DFT results

GFN1-xTB (tight binding) gives Bi3SbTe6 (R-3m) (R-3m order with 17% unlike pairs) an E − E(R3m ordering) of -3.239 meV atom⁻¹.
optB88-vdW gives trigonal ordered W₀.₅Mo₀.₅O₃ (P3m1, No. 156) (P3m1 configuration, 67% heteroatomic pairs) (remark: doubtful: it includes the strain energy of another functional's geometry) an E − E(R3m ordering) of -0.189 meV atom⁻¹.
SevenNet-0 (machine-learned potential) predicts that rhombohedral Cs₅AuAsP (R-3m, No. 166) (R-3m configuration, 0% heteroatomic pairs) has an E − E(R3m ordering) of 8.332 meV atom⁻¹.
PET-OMat-S (machine-learned potential) gives monoclinic ZrPtNi₃Pd (Cm, No. 8) (Cm configuration, 33% heteroatomic pairs) an E − E(R3m ordering) of 9.728 meV atom⁻¹.
N12 predicts that triclinic ordered Hg₀.₅Cd₀.₅S₀.₅Te₀.₂₅Se₀.₂₅ (P1, No. 1) (remark: doubtful: it includes the strain energy of another functional's geometry) has an E − E(R3m ordering) of -6.459 meV atom⁻¹.
optB88-vdW gives monoclinic Rb₄BeAsP (Cm, No. 8) (remark: doubtful: it includes the strain energy of another functional's geometry) an E − E(R3m ordering) of -0.577 meV atom⁻¹.
DFT (LDA) predicts that Rb3NbSe3Te (Cm) (Cm order with 53% unlike pairs) (remark: doubtful: it includes the strain energy of another functional's geometry) has an E − E(R3m ordering) of 0.093 meV atom⁻¹.
DFT-PBEsol gives Ag3NbSeTe3 (Ima2) an E − E(R3m ordering) of 2.773 meV atom⁻¹.
OFR2 predicts that monoclinic RaSrSTe (Cm, No. 8) (remark: doubtful: it includes the strain energy of another functional's geometry) has an E − E(R3m ordering) of 18.73 meV atom⁻¹.
OFR2 predicts that rhombohedral TaTiNbW₄Cr (R-3m, No. 166) (R-3m configuration, 0% heteroatomic pairs) (remark: doubtful: it includes the strain energy of another functional's geometry) has an E − E(R3m ordering) of 0.485 meV atom⁻¹.
DFT-r2SCAN predicts that monoclinic Ti₂Ta₂Ru₂Co₃Ni₃ (Cm, No. 8) (remark: doubtful: the cells may differ in a second way, such as a distortion that only some of them made, so their differences needn't come from the stated change) has an E − E(R3m ordering) of -2.794 meV atom⁻¹.
r2SCAN0 predicts that BeZn3TeS3 (R3m) (Cm order with 50% unlike pairs) (remark: doubtful: it includes the strain energy of another functional's geometry) has an E − E(R3m ordering) of -0.075 meV atom⁻¹.